Simulation summary

DFT (PBE) predicts that HgCdSeTe [R3m] has a density of states within about 0.2 eV of the Fermi level of 0.518 states/eV per atom and a mean Fermi velocity of 4.782 10⁵ m/s.

EAM (force field) gives 2H-elemental silver (-0.75% (0001) biaxial strain) an energy relative to the unstrained cell of 1.232 meV/atom and a mean in-plane stress, positive in tension of -1.527 GPa.